Calculated properties

triclinic C16H11BrO (P1) | LDA | hole mass (harmonic mean over directions): 2.510 m_e
rhombohedral BaLi4P2 (R-3m) | SCAN+rVV10 (remark: doubtful: the cell isn't fully relaxed) | hole mass (harmonic mean over directions): 0.529 m_e